[RPBE + defect scattering theory] platinum silicide (PtSi) [Pnma], off-center O on the Si site (remark: not checked against measurements; the crystal distorts easily, so it may depend on the cell; may depend on the cell's size; only metastable, as the same atoms are lower as a pair): average residual resistivity per at.% over crystal directions, dilute limit = 51.1 μΩ cm per at.%
[rev-vdW-DF2//r2SCAN+rVV10] CF2 on the InP(100) 2×2 reconstruction, P-dimer terminated, one H per dimer, adsorbed as the whole molecule, 0.72 per square nanometre (remark: not checked against measurements; at best metastable, as a reacted form is lower in r2SCAN+rVV10; a bond of the surface opens): adsorbate binding energy Eb (more negative = stronger binding) = -1.48 eV
[r2SCAN ΔSCF] TiN(001)/amorphous HfO2/TiN(001), Hf atom (bonded to 5 O at 2.02 to 2.21 Å, 1 H at 2.14 Å and 1 N at 2.42 Å; bonded to the added H; 2.5 Å into the amorphous HfO2 from the electrode's outer plane) at interstitial H (1.6 Å into the amorphous HfO2 from the electrode's outer plane) in a stack (remark: atoms' shifts narrowly missed their lab check; one small model of the interface; the stack has a lower, rebuilt form; includes a wider rearrangement of the stack; atoms move off their sites; without the defect, a final state screened by an electron from the metal, up to 1 eV under the poorly screened one; a final state screened by an electron from the metal, up to 1 eV under the poorly screened one; the frozen core made Hf's shifts 21% too large in test molecules): Hf 4f chemical shift relative to the same atom in the absence of the defect = 0.87 eV
[RPBE] 2H-molybdenum disulfide [P6_3/mmc], complex of phosphorus replacing sulfur and a molybdenum vacancy defect (P(S)–Vac(Mo)), 2H polytype, at the measured lattice, charge -3, C1 but nearly Cs symmetry (remark: the structure may be metastable in r2SCAN): P–S bond length at the defect = 2.099 Å
[r2SCAN] amorphous In-Ga-Zn oxide (In:Ga:Zn = 4:1:1), O atom (bonded to 1 In and 2 Ga; 2.76 Å from the defect) at an O vacancy holding one H (charge +1; as H on metal; the missing O was bonded to 2 In and 1 Ga; nearest metals Ga at 1.7 Å, In at 2.4 Å, In at 2.6 Å, In at 3.3 Å and In at 3.6 Å) (remark: such values missed their lab check; a learned potential made the glass): nuclear quadrupole coupling constant C_Q of ¹⁷O = 4.53 MHz, EFG asymmetry parameter η = 0.56
[harmonic transition-state theory on r2SCAN+rVV10//rev-vdW-DF2] reaction HCOOH* → HCO* + OH* on Ir(111) precovered with 2.5 Me-amd per nm², 1.61 nm² cell, Me-amd: N,N'-dimethylacetamidinate (remark: the same calculation in rev-vdW-DF2 missed its lab check on clean surfaces' barriers): 200 °C forward rate constant, log10(k/s⁻¹) = 8.5, 300 °C forward rate constant, log10(k/s⁻¹) = 8.8, 400 °C forward rate constant, log10(k/s⁻¹) = 9.0, log10 of the reverse rate coefficient in s⁻¹ per surface site at 300 °C, for unit coverages of the reacting species = 9.8
[r2SCAN] amorphous In-Ga-Zn oxide (In:Ga:Zn = 3:1:1), O atom (bonded to 1 Ga and 2 Zn; 2.71 Å from the defect) at an O vacancy with one H 2.1 Å away (charge -1; as H on metal; the missing O was bonded to 1 In and 3 Zn; the metals nearest to the vacant site are Zn at 1.6 Å, Zn at 1.9 Å, In at 2.0 Å, Zn at 2.7 Å and Zn at 3.3 Å) (remark: such values missed their lab check; a learned potential made the glass; it may ionize in a larger cell; metals trap two of the electrons, and in HSE06 such forms are almost never as stable as charge +1; the sign means little, as η is near 1): nuclear quadrupole coupling constant C_Q of ¹⁷O = 4.35 MHz, EFG asymmetry parameter η = 0.96
[B3LYP-D4/C-PCM] the first transition state in the aqueous cleavage of the Hf-N bond of HfF3-NH2 (a cluster model of the oxidised surface of a nitride of Hf) by HCl, 3 further explicit waters, etchant at 1 mol/L, its parts already together, a path on which the metal first binds the new group; at this point: Hf-Cl forms: Hf-N bond distance (bond to the leaving group) = 2.340 Å, imaginary frequency magnitude = 73 cm⁻¹, hafnium–chlorine separation along the forming bond = 3.084 Å, forming bond–leaving group bond angle = 142 degrees
[optB88-vdW//rev-vdW-DF2] Ta(CH3O)4(NH3) adsorbed on the nitrogen-terminated (10-11) face of epsilon-phase TaN (remark: the same calculation in rev-vdW-DF2 missed its lab check): energy of formation from Ta(s), CH4(g), H2O(g), NH3(g) and H2(g) = -4.09 eV
[r2SCAN+rVV10] shorted MIM capacitor with a wurtzite Al0.67Sc0.33N(0001) dielectric and Mo(110) electrodes, 8 cation planes thick, ordered alloy with zigzag chains of the rarer cation, bcc Mo strained to fit the film, abrupt single-domain model, with Nb in place of the metal of the electrode's first plane at its top interface, polarized away from the top interface, planes counted from the interface that the polarization points away from (remark: not checked against measurements): layer-projected DOS at the Fermi energy, cation layer 1 = 0.051 per eV per cation, layer-projected DOS at the Fermi energy, cation layer 2 = 0.0062 per eV per cation, layer-projected DOS at the Fermi energy, cation layer 3 = 0.00087 per eV per cation, layer-projected DOS at the Fermi energy, cation layer 4 = 0.00013 per eV per cation, layer-projected DOS at the Fermi energy, cation layer 5 = 0.00029 per eV per cation, layer-projected DOS at the Fermi energy, cation layer 6 = 0.0014 per eV per cation
[r2SCAN+rVV10] clean (0001) face of α-phase Al2O3, band of the antisymmetric Al-O stretch of O bonded to three Al and Hf (mixed with the symmetric Hf-O stretch of O bonded to three Al and Hf; Al-O stretch of O bonded to three Al and Hf; one mode per cell) at the reacting site after the step HfCl4 → HfCl3* + Cl*, lateral cell size 1.4 nm² (remark: not checked against measurements; other bonds also changed, which the equation doesn't show; the product may have lower forms): infrared band strength per cell for out-of-plane polarisation = 40 km/mol
[transition-state theory on HSE06-D3(BJ)//r2SCAN+rVV10 with a ωB97M-V cluster correction] β-Si3N4(10-10) with 4.5 NH2 and 4.5 NH per nm², etch step (*N)2SiF2 + HCl(g) → (*N)SiClF2 + *NH (HCl breaking the Si-N back bond; once the site has reacted with 1 HF), 1.32 nm² cell (remark: r2SCAN+rVV10 missed its lab check on barriers; a higher saddle may lie on the way; the saddle covers only a later part of the step): log base 10 of the number of barrier crossings per second per open site from the gas at 250 °C and 1 Torr = -10.9, log base 10 of the number of barrier crossings per second per open site from the gas at 600 °C and 1 Torr = -5.7
[HSE06 on r2SCAN+rVV10 geometries] polar o-ZrO2 with 6.25% of the cations replaced by Ga and 1.56% of the O sites left vacant as compensation, (001) film, -3% biaxial strain, Zr30Ga2O63 SQS cell, homogeneous polarization switching via Pbcm with O crossing the cation planes: calculated energy band gap (at the transition state) = 4.97 eV
[r2SCAN] trimolybdenum silicide (Mo3Si) [Pm-3n], gold replacing silicon (Au(Si)) (remark: not checked against measurements): heat of solution of gold (references: bulk Au and bulk Si) = 1.99 eV
[PBEsol on HSE06 geometries] sinoite (disilicon dinitride oxide), complex of boron replacing silicon and a nitrogen-on-oxygen antisite (B(Si)–N(O)), charge -1, spin 1/2, about C1 symmetry, nucleus: N with 1 B at 1.51 Å and 1 Si at 1.69 Å, part of the defect and with the most spin: isotropic part of the nitrogen-14 hyperfine tensor = 20.3 MHz, dipolar hyperfine coupling T of ¹⁴N (A∥ = A_iso + 2T) = 34.1 MHz, e²Qq/h (¹⁴N) = 4.59 MHz, site spin magnetisation (Voronoi-cell integration) = 0.739 electrons
[RPBE//rev-vdW-DF2] reaction Co(tmeda)* → Co* + tmeda* on Co/Si-terminated CoSi2(110), tmeda: tetramethylethylenediamine (remark: this method puts whole depositions too far uphill): ΔE of reaction with adsorbates at infinite separation = -0.69 eV